Computed values

Q: What does DFT (PBE) give for CaF2-type cobalt disilicide (remark: without LO-TO splitting)?
A: The top optical phonon is 332 cm-1.